First-principles data

Q: What does HSE06 on r2SCAN geometries give for an O atom (bonded to 2 In, 1 Ga and 1 Zn; to 1 In, 1 Ga and 1 Zn without the defect; 3.74 Å from the defect) at interstitial H (charge +1; as a hydroxyl; nearest metals In at 2.3 Å, Ga at 2.6 Å, In at 2.6 Å, In at 2.7 Å and Ga at 2.9 Å) in amorphous In-Ga-Zn oxide (In:Ga:Zn = 2:2:1) (remark: such values missed their lab check; a learned potential made the glass)?
A: The electric quadrupole coupling constant C_Q of the O-17 nucleus is 2.95 MHz.

Q: What does DFT-r2SCAN give for an O atom (bonded to 1 In, 1 Ga and 1 Zn; 3.74 Å from the defect) at interstitial H (charge +1; as a hydroxyl; nearest metals Ga at 2.4 Å, In at 2.7 Å, Zn at 2.9 Å, In at 2.9 Å and Zn at 3.2 Å) in amorphous InGaZnO4 with a low mass density of 4.75 g cm⁻³ (remark: such values missed their lab check; a learned potential made the glass)?
A: The electric quadrupole coupling constant C_Q of the O-17 nucleus is 5.13 MHz and the asymmetry η_Q of the quadrupole coupling tensor is 0.84.

Q: What does DFT-r2SCAN give for an O atom (bonded to 4 In; 4.00 Å from the defect) at interstitial H (charge +1; as a hydroxyl; nearest metals In at 2.6 Å, In at 2.6 Å, Ga at 2.8 Å, In at 2.8 Å and In at 3.2 Å) in amorphous In-Ga mixed oxide with a molar In-to-Ga ratio of 3:1 (remark: such values missed their lab check; a learned potential made the glass; includes a lasting rearrangement of the glass)?
A: The electric quadrupole coupling constant C_Q of the O-17 nucleus is 2.98 MHz and the asymmetry η_Q of the quadrupole coupling tensor is 0.63.

Task: estimate the LAK on r2SCAN geometries result for an O atom (bonded to 1 Ga and 2 Zn; 2.80 Å from the defect) at an O vacancy (charge +2; the missing O was bonded to 1 Ga and 3 Zn; nearest metals Zn at 1.9 Å, Zn at 2.4 Å, Ga at 2.8 Å, Zn at 3.0 Å and Zn at 3.1 Å) in amorphous In-Ga-Zn oxide (In:Ga:Zn = 1:3:6) (remark: such values missed their lab check; a learned potential made the glass).
Answer: electric quadrupole coupling constant C_Q of the O-17 nucleus 4.01 MHz

Q: What does DFT-r2SCAN give for an O atom (bonded to 3 Zn at 1.87 to 1.91 Å) in amorphous Ga-Zn oxide (Ga:Zn = 1:2) (defect-free, quenched sample 1) (remark: such values missed their lab check; a learned potential made the glass)?
A: The electric quadrupole coupling constant C_Q of the O-17 nucleus is 5.02 MHz and the asymmetry η_Q of the quadrupole coupling tensor is 0.44.

Task: estimate the r2SCAN with semicore states result for an O atom (bonded to 1 Ga and 3 Zn at 1.84 to 2.21 Å) in amorphous Ga-Zn mixed oxide with a molar Ga-to-Zn ratio of 1:1 (non-defective cell, melt-quench realization 1) (remark: such values missed their lab check; a learned potential made the glass).
Answer: electric quadrupole coupling constant C_Q of the O-17 nucleus -2.11 MHz

Q: What does DFT-r2SCAN give for an O atom (bonded to 2 Ga and 1 Zn; 3.08 Å from the defect) at an O vacancy (charge +2; the missing O was bonded to 2 Ga and 1 Zn; nearest metals Zn at 2.2 Å, Ga at 2.3 Å, Ga at 2.3 Å, Ga at 3.0 Å and Ga at 3.2 Å) in In-Ga-Zn oxide (amorphous, 1:2:1 metal atomic ratio) (remark: such values missed their lab check; a learned potential made the glass)?
A: The electric quadrupole coupling constant C_Q of the O-17 nucleus is -5.54 MHz and the asymmetry η_Q of the quadrupole coupling tensor is 0.74.

Task: estimate the DFT-r2SCAN result for an O atom (bonded to 2 In, 1 Ga and 1 Zn; 2.71 Å from the defect) at an O vacancy holding one H (charge +1; as H on metal; the missing O was bonded to 1 In and 2 Ga; nearest metals Ga at 1.8 Å, In at 2.0 Å, Ga at 2.7 Å, Zn at 3.2 Å and In at 3.3 Å) in In-Ga-Zn oxide (amorphous, 2:1:1 metal atomic ratio) (remark: such values missed their lab check; a learned potential made the glass).
Answer: electric quadrupole coupling constant C_Q of the O-17 nucleus -1.91 MHz and asymmetry η_Q of the quadrupole coupling tensor 0.63

Task: estimate the LAK on r2SCAN geometries result for an O atom (bonded to 3 In and 1 Ga; 3.86 Å from the defect) at an O vacancy (charge +2; the missing O was bonded to 4 In; nearest metals In at 2.4 Å, In at 2.6 Å, In at 2.6 Å, In at 2.7 Å and Ga at 3.8 Å) in In-Ga-Zn oxide (amorphous, 3:2:1 metal atomic ratio) (remark: such values missed their lab check; a learned potential made the glass).
Answer: electric quadrupole coupling constant C_Q of the O-17 nucleus -2.56 MHz

Q: What does DFT-r2SCAN give for an O atom (bonded to 4 In; 3.88 Å from the defect) (the higher in coupling of 2 such) at interstitial H (charge -1; as a hydroxyl; nearest metals In at 2.6 Å, In at 2.7 Å, In at 2.8 Å, In at 2.9 Å and In at 3.0 Å) in amorphous In2O3 (remark: such values missed their lab check; a learned potential made the glass; metals trap two of the electrons, and in HSE06 such forms are almost never as stable as charge +1; includes a lasting rearrangement of the glass)?
A: The electric quadrupole coupling constant C_Q of the O-17 nucleus is -2.04 MHz and the asymmetry η_Q of the quadrupole coupling tensor is 0.62.

Q: What does LAK on r2SCAN geometries give for an O atom (bonded to 2 In and 2 Zn; 3.46 Å from the defect) at interstitial H (charge +1; as a hydroxyl; nearest metals Zn at 2.6 Å, Ga at 2.7 Å, Zn at 2.8 Å, Zn at 2.8 Å and In at 2.9 Å) in In-Ga-Zn oxide (amorphous, 5:1:6 metal atomic ratio) (remark: such values missed their lab check; a learned potential made the glass; the sign means little, as η is near 1)?
A: The electric quadrupole coupling constant C_Q of the O-17 nucleus is -1.51 MHz.

Q: What does LAK on r2SCAN geometries give for an O atom (bonded to 3 In and 1 Zn; 2.90 Å from the defect) at interstitial H (charge +1; as a hydroxyl; nearest metals In at 2.5 Å, In at 2.6 Å, Zn at 2.8 Å, In at 3.1 Å and Ga at 3.3 Å) in In-Ga-Zn oxide (amorphous, 10:1:1 metal atomic ratio) (remark: such values missed their lab check; a learned potential made the glass)?
A: The electric quadrupole coupling constant C_Q of the O-17 nucleus is 2.33 MHz.

Task: estimate the LAK on r2SCAN geometries result for an O atom (bonded to 2 Ga and 1 Zn; 2.80 Å from the defect) at an O vacancy (charge +2; the missing O was bonded to 3 Ga; nearest metals Ga at 2.3 Å, Ga at 2.6 Å, Ga at 2.8 Å, Ga at 2.8 Å and Zn at 2.9 Å) in In-Ga-Zn oxide (amorphous, 1:3:2 metal atomic ratio) (remark: such values missed their lab check; a learned potential made the glass).
Answer: electric quadrupole coupling constant C_Q of the O-17 nucleus 5.06 MHz

Q: What does LAK on r2SCAN geometries give for an O atom (bonded to 4 In; 3.32 Å from the defect) at interstitial H (charge +1; as a hydroxyl; nearest metals Zn at 2.5 Å, Zn at 2.5 Å, Zn at 2.5 Å, In at 2.6 Å and In at 2.7 Å) in amorphous In-Ga-Zn oxide (In:Ga:Zn = 2:1:2) (remark: such values missed their lab check; a learned potential made the glass; the structure isn't a minimum in HSE06)?
A: The electric quadrupole coupling constant C_Q of the O-17 nucleus is -1.96 MHz.